Computed values

When rhombohedral PbCdTe₂ (R3̄m) is calculated with PET-OMat-S (machine-learned potential) (remark: without LO-TO splitting), the highest zone-center phonon is 107 cm-1. We ran DFT (PBEsol) on hexagonal HfMoN₂ (P6̄m2) (remark: without LO-TO splitting) and found that its highest zone-center phonon is 543 cm-1. When orthorhombic Hf₃C₂N (Immm) is calculated with PET-OMAD-S (machine-learned potential) (remark: without LO-TO splitting), the highest zone-center phonon is 641 cm-1. When orthorhombic PtPdSi₂ (Pmc2₁) is calculated with MACE-MPA-0 (machine-learned potential) (remark: without LO-TO splitting), the highest zone-center phonon is 348 cm-1. When monoclinic PbSnI₄ (P2/m) is calculated with PET-OMat-S+D3(BJ) (machine-learned potential) (remark: without LO-TO splitting), the highest zone-center phonon is 127 cm-1. When monoclinic MnFe₅ (C2/m) is calculated with SevenNet-0 (machine-learned potential) (remark: without LO-TO splitting), the highest zone-center phonon is 240 cm-1. When MgZnSe2 (R3m) is calculated with MACE-MPA-0 (machine-learned potential) (remark: without LO-TO splitting), the highest zone-center phonon is 277 cm-1. We ran PET-OMAD-S (machine-learned potential) on monoclinic Ag₂CuSn (P2₁/m) (remark: without LO-TO splitting) and found that its highest zone-center phonon is 182 cm-1.